Calculated properties

| Crystal | Space group | System | Method | Remark | Ionisation energy [eV] | measured |
|---|---|---|---|---|---|---|
| Li3As (trilithium arsenide) | #194 | (0001) surface, slab thickness = 7.8 Å | HSE | - | 3.32 | - |
| YbCs2Cl4 | #139 | (100) surface, slab thickness = 10.6 Å | GGA-PBEsol | - | 1.91 | - |
| Ag2BeI4 | #121 | (101) surface, slab thickness = 11.2 Å | DFT-LDA | - | 6.18 | - |
| CuNaC2 | #123 | (110) surface, slab thickness = 10.5 Å | HLE17 | - | 6.34 | - |
| InGa4P2Sb3 | R3m | (11-20) surface, 6.3 Å film | HSE | - | 5.24 | - |
| MnSn2O2Cl2 | - | sheet | r²SCAN | - | 5.40 | - |
| PtTeSe4 | - | isolated sheet | HSE | - | 5.37 | - |
| MgBa2AsSb | - | (100)-cut slab, approximately 10 Å thick, indexed in the ordered unit cell, with Ca on the outermost Ba sites | vdW-DF3-opt2 | - | 3.97 | - |
| CuAgF6 | #148 | (11-20) surface, slab thickness = 5.2 Å | r²SCAN | - | 9.33 | - |
| Zn5SSe3Te | R3m | (11-20) surface, 8.0 Å film | GGA-PBEsol | - | 5.56 | - |
| Na2Cu2ZrS4 | C2/m | (001) surface, 13.0 Å film | HSE | - | 3.26 | - |
| ordered GaTe0.5Se0.5 | #62 | isolated sheet, 1 ML | HSE06+D3 | - | 5.97 | - |
| Ga4HgSb4Te | #160 | (11-20) surface, slab thickness = 4.4 Å | DFT-LDA | - | 5.08 | - |
| RaI4 | #2 | (100) surface, slab thickness = 5.8 Å | GGA-PBEsol | - | 6.24 | - |
| HgS (mercury(II) sulfide) | #31 | (100) surface, slab thickness = 9.6 Å | GGA-PBEsol | - | 5.36 | HgS (phase not stated): ionisation energy 5.9 eV (photoelectric threshold) |
| MgIn2Se4 | I-42m | (101) surface, 20.7 Å film | r²SCAN+SOC | - | 6.16 | - |
| BaSO4 (barium sulphate) | #62 | (001) surface, slab thickness = 7.1 Å | HSE | - | 7.86 | - |
| CdPb4S3Se2 | #107 | (100) surface, slab thickness = 4.2 Å | TPSS | - | 5.05 | - |
| RbInPo | Cmcm | (001) surface, 8.3 Å film | TM | - | 3.53 | - |
| ordered Cd0.5Zn0.5O | #33 | (100) surface, slab thickness = 8.8 Å | r²SCAN | - | 5.63 | - |
| Cd2OS | #122 | (110) surface, slab thickness = 7.7 Å | HSE | - | 6.43 | - |
| PbClBr | Pnma | (110) surface, 7.8 Å film | GGA-PBEsol | - | 6.66 | - |
| CaTlI3 | - | Cd substituting for Tl in a sheet, 1 in 6 | GGA-PBEsol | doubtful | 4.40 | - |
| LuYS3 | #63 | (110) surface, slab thickness = 14.3 Å | GGA-PBEsol | - | 5.30 | - |